## bare TiN(100) surface, reaction AlMe2(OiPr) → C5H12AlO* + H* (by C-H scission, with the H going to the surface's N; AlMe2(OiPr) = isopropoxodimethylaluminium), 1.16 nm² surface unit cell, gas-phase pressure of 10 Pa
transition-state theory on r2SCAN+rVV10 results
remark: this method missed its lab check on sticking probabilities; the product can fall back, so it assumes a further step that takes 1 s
log10 of the net rate per site in s⁻¹ at 150 °C, for this reaction in the absence of competing ones: -15.1
log10 of the net rate per site in s⁻¹ at 250 °C, for this reaction in the absence of competing ones: -12.3
log10 of the net rate per site in s⁻¹ at 350 °C, for this reaction in the absence of competing ones: -10.5
log10 of the net rate per site in s⁻¹ at 450 °C, for this reaction in the absence of competing ones: -9.1

## the aqueous cleavage of the Si-O bond of Si(OH)2-O in the ring Si(OH)2O(Si(OH)2O)2 (a cluster model of strained SiO2) by HF2⁻, 3 further explicit waters, etchant at 1 mol/L, associative path
PBE0-D3(BJ)/SMD//B3LYP-D4 results
remark: this method missed its lab check
relative Gibbs energy of the pre-reactive complex (25 °C, separated reactants as zero): -24.5 kJ/mol
ΔG of TS1 for Si-F bond formation at 25 °C with respect to the separate reactants: 29.4 kJ/mol
ΔG(INT) vs. separated reactants (adduct, 25 °C): 20.6 kJ/mol
relative Gibbs energy of TS2 (Si-O cleavage and H transfer, 25 °C, separated reactants = 0): 27.5 kJ/mol
relative Gibbs energy of the post-reaction complex (25 °C, separated reactants as zero): -14.8 kJ/mol